Computed values

| Formula | Case | Method | Remark | Result |
|---|---|---|---|---|
| amorphous SiO2 with 4.1 OH per nm² | C atom (in a molecule with no bond to the surface; bonded to H, 2 C and Ru; one of 4 alike) of intact adsorbed tricarbonyl(1,3-cyclohexadiene)ruthenium, coverage 0.69 per nm² | HSE06 ΔSCF on r²SCAN+rVV10 geometries | its lab check passed, but had no case like this; one small patch, and a learned potential made the glass; the surface is metastable, as it has a lower form | C 1s binding energy (referenced to the vacuum level of the adsorbate-free surface, calibrated to one measured line) 289.78 eV |
| (0001) surface of β-Si3N4 with NH2 and NH coverages of 6.0 and 6.0 nm⁻² | C atom (in C7H9Ru; bonded to 3 C and Ru) of the adsorbed product of the step N-H* + Ru(EtCp)2 → N-Ru(EtCp)* + EtCpH, adsorbate coverage of 0.67 per nm² | r²SCAN ΔSCF on r²SCAN+rVV10 geometries | its lab check passed, but had no case like this; the product may have lower forms | C 1s binding energy (referenced to the vacuum level of the adsorbate-free surface, calibrated to one measured line) 288.99 eV |
| Ru(0001) with one hcp-bound O atom per four top-layer Ru atoms (2×2 periodicity) | C atom (in C7H9; bonded to H and 2 C, and to Ru of the surface; C-C 1.43 to 1.45 Å, C-surface Ru 2.23 Å; one of 3 alike) of the adsorbed product of the step Ru(EtCp)2 → Ru(EtCp)* + EtCp*, adsorbate coverage of 0.99 per nm² | RPBE ΔSCF on r²SCAN+rVV10 geometries | its lab check passed, but had no case like this; the product may have lower forms | Fermi-referenced C 1s XPS binding energy calibrated to a single measured peak 284.11 eV |
| hydroxylated monoclinic HfO2(-111) surface (2.3 terminal OH/nm², 2.3 bridging OH/nm²) | C atom (bonded to 3 H and In; one of 2 alike) of intact adsorbed InMe3, adsorbate coverage of 0.76 per nm² | r²SCAN ΔSCF on r²SCAN+rVV10 geometries | its lab check passed, but had no case like this | C 1s binding energy (referenced to the vacuum level of the adsorbate-free surface, calibrated to one measured line) 288.71 eV |
| a-InGaZnO4 with OH coverage of 6.9 nm⁻² | C atom (bonded to 2 H, C and Ga; one of 3 alike) of intact adsorbed GaEt3, adsorbate coverage of 0.86 per nm² | r²SCAN ΔSCF on r²SCAN+rVV10 geometries | its lab check passed, but had no case like this; one small patch, and a learned potential made the glass; the surface is metastable, as it has a lower form | C 1s binding energy (referenced to the vacuum level of the adsorbate-free surface, calibrated to one measured line) 288.15 eV |
| bare Ir(111) | C atom (bonded to 3 H and C; C-C 1.50 Å) of intact adsorbed acetylacetone (enol), coverage 0.98 per nm² | PBEsol ΔSCF on r²SCAN+rVV10 geometries | its lab check passed, but had no case like this | Fermi-referenced C 1s XPS binding energy calibrated to a single measured peak 284.31 eV |
| hydroxylated α-Al2O3(0001), with 15.3 bridging OH per nm² | C atom (in C8H8O2Ru; bonded to 2 H and 2 C; one of 2 alike) of the adsorbed product of the step Ru(chd)(CO)3 → Ru(chd)(CO)2* + CO (chd = 1,3-cyclohexadiene), coverage 0.73 per nm² | HSE06 ΔSCF on r²SCAN+rVV10 geometries | its lab check passed, but had no case like this; the product may have lower forms | C 1s binding energy (referenced to the vacuum level of the adsorbate-free surface, calibrated to one measured line) 289.22 eV |
| bare Si(100), with buckled dimers (p(2×2)) | C atom (bonded to 2 H, C and S) of intact adsorbed BuSH, coverage 0.85 per nm² | PBEsol ΔSCF on r²SCAN+rVV10 geometries | its lab check passed, but had no case like this; less sure, as electrons probably drifted into a level that the hole pulls down | C 1s binding energy (referenced to the vacuum level of the adsorbate-free surface, calibrated to one measured line) 290.49 eV |
| Mo(110) with one threefold-site O atom per two top-layer Mo atoms (2×1 periodicity) | C atom (bonded to O and 2 C, and to Mo of the surface) of intact adsorbed hexafluoroacetylacetone (enol), adsorbate coverage of 0.89 per nm² | PBEsol ΔSCF on r²SCAN+rVV10 geometries | its lab check passed, but had no case like this; at best metastable, as a reacted form is lower | Fermi-referenced C 1s XPS binding energy calibrated to a single measured peak 285.90 eV |
| clean MgO(100) | C atom (bonded to 3 H and Si; one of 3 alike) of intact adsorbed SiMe3Cl, adsorbate coverage of 0.71 per nm² | r²SCAN ΔSCF on r²SCAN+rVV10 geometries | its lab check passed, but had no case like this; at best metastable, as a reacted form is lower | C 1s binding energy (referenced to the vacuum level of the adsorbate-free surface, calibrated to one measured line) 289.42 eV |
| clean GaAs(110) | C atom (in C2H6N; bonded to 3 H and N; one of 2 alike) of the adsorbed product of the step Hf(NMe2)4 → Hf(NMe2)3* + NMe2*, adsorbate coverage of 0.74 per nm² | HSE06 ΔSCF on r²SCAN+rVV10 geometries | its lab check passed, but had no case like this; the product may have lower forms | C 1s binding energy (referenced to the vacuum level of the adsorbate-free surface, calibrated to one measured line) 290.00 eV |
| diamond(100)-(2×1), with one H on each dimer atom | surface C atom (bonded to 4 C; 1.6 Å below the surface's top heavy atom; one of 8 alike) | r²SCAN ΔSCF on r²SCAN+rVV10 geometries | - | C 1s photoelectron peak position on a vacuum-referenced binding-energy scale calibrated with one experimental line 288.58 eV |